Simulation summary

## gaseous NbCl4(OSiMe3)⁺, doublet, cation of: tetrachloro(trimethylsiloxo)niobium
ωB97X-D3(BJ) results
Hirshfeld charge of the niobium atom: 0.85 e
minimum Hirshfeld charge on a single Cl atom: -0.06 e
maximum Hirshfeld partial charge among the Cl atoms: 0.04 e
Hirshfeld group charge on the trimethylsiloxy ligand: 0.19 e
integrated spin density on the Nb atom (Hirshfeld partitioning): 0.01
lowest spin population on an individual chlorine atom from Hirshfeld analysis: 0.00